Computed values

DFT-PBEsol predicts that La₂IrAu₃Al₄ (C222) has a N(E) within ~0.4 eV of EF of 0.586 states/eV per atom.